According to r2SCAN, the As–H complex (As_Te–H_i) in sphalerite-type CdTe (q = 0) (remark: such values missed their lab check, which had only other elements) has an initial-state ΔEB(Cd 3d) w.r.t. perfect crystal (avg. of 3 atoms at r = 2.9 Å from defect center, lower-valued of 2 site types at this r) of -0.17 eV, an initial-state chemical shift of the cadmium 3d binding energy, referenced to the perfect lattice, for the atom with the higher value of 2 distinct kinds lying 2.9 Å from the centre of the defect of 0.37 eV, a Te 3d core-electron binding energy shift ΔCEBE referenced to defect-free bulk (initial-state model, mean of 3 atoms at a distance of 4.4 Å from the defect centre) of 0.13 eV, a Te 3d core-electron binding energy shift ΔCEBE referenced to defect-free bulk (initial-state model, mean of 4 atoms at a distance of 4.6 Å from the defect centre) of -0.03 eV and a Te 3d core-electron binding energy shift ΔCEBE referenced to defect-free bulk (initial-state model, mean of 3 atoms at a distance of 5.0 Å from the defect centre) of -0.09 eV.